Calculations on orthorhombic AlZnSbTe [Pmm2] with hybrid DFT (HSE06) yield a calculated minimum direct energy gap of 1.54 eV.
With B3LYP, we obtain for tetragonal HfBa$_2$O$_4$ [I4/mmm] a calculated minimum direct energy gap of 5.45 eV, a calculated SOC-corrected band gap of 5.27 eV, a mass per unit volume of 7.14 g/cc and an E$_{hull}$ (compound itself excluded from the hull) of -9 meV per atom.
Calculations on gamma-Na2BeF4 [Pnma] with hybrid DFT (HSE06) yield a calculated minimum direct energy gap of 9.23 eV.
With hybrid DFT (HSE06), we obtain for cubic Al$_4$InCuS$_8$ [F$\bar{4}$3m] a calculated minimum direct energy gap of 1.86 eV.
Calculations on cubic MgRbBO$_3$ [P2$_1$3] with hybrid DFT (HSE06) yield a calculated minimum direct energy gap of 6.28 eV, a mass per unit volume of 3.33 g/cc and an E$_{hull}$ (compound itself excluded from the hull) of 0 meV per atom.
In the lab, LaBO3 (high-temperature monoclinic, P21/m) shows a density of 5.06 g/cm³ (directly measured density). Calculations on orthorhombic LaBO$_3$ [Pnma] with hybrid DFT (HSE06) yield a calculated minimum direct energy gap of 6.70 eV, a calculated SOC-corrected band gap of 6.67 eV, a mass per unit volume of 5.31 g/cc and an E$_{hull}$ (compound itself excluded from the hull) of -62 meV per atom.
Calculations on trigonal CdMg$_2$O$_3$ [P$\bar{3}$m1] with hybrid DFT (HSE06) yield a calculated minimum direct energy gap of 3.83 eV and a calculated SOC-corrected band gap of 3.65 eV.
With hybrid DFT (HSE06), we obtain for orthorhombic Ta$_3$Ti$_5$Ra$_3$NaO$_{21}$ [Cmc2$_1$] a calculated minimum direct energy gap of 3.78 eV.